Crystal	Case	Method	Remark	Result
rutile germanium oxide	oxygen vacancy adjacent to a fluorine atom occupying an oxygen lattice site, lowest-energy structure taken separately for each charge	HSE06	not checked against measurements	V_rel (q = 0) 9.8 Å^3
splitting of adsorbed CH₂N into adsorbed CH₂ and one nitrogen adatom on the silicon-terminated (210) face of HfSi (axis lengths b < c < a)	-	r2SCAN+rVV10//rev-vdW-DF2	the same calculation in rev-vdW-DF2 missed its lab check	activation barrier relative to the adsorbed reactant 1.68 eV